Calculated properties

Calculations on the (001) surface of Ho₂Ni₂Cu (space group Immm) with RPA, on RPBE's structures yield a ΔE_ads of CO at the RPA level of -1.59 eV. Calculations on the (001) surface of Ca₂Pd₅Ga₄ (space group Fmmm) with RPA, on RPBE's structures yield a ΔE_ads of CO at the RPA level of -0.64 eV. Calculations on the (001) surface of Rh3InAl2 (space group P4/mmm) (sites: 2) with RPA, on RPBE's structures yield a ΔE_ads of CO at the RPA level of -0.44 eV. With the study of adsorption in the RPA (on RPBE's orbitals and r²SCAN's structures), we obtain for the (110) surface of rutile vanadium dioxide (space group P4₂/mnm) (sites: 1) a ΔE_ads of CO at the RPA level of -0.36 eV. With RPA, on RPBE's structures, we obtain for the (111̄) surface of Cu₂MoO₄ (space group C2/c) (sites: 1) (remark: relaxed again to a b axis 16% longer than its try's) a ΔE_ads of CO at the RPA level of -0.33 eV, a ΔE_ads of H₂O at the RPA level of -0.30 eV and a random-phase approximation (RPA) relative adsorption energy ΔEad(CO) − ΔEad(H₂O) of -0.03 eV.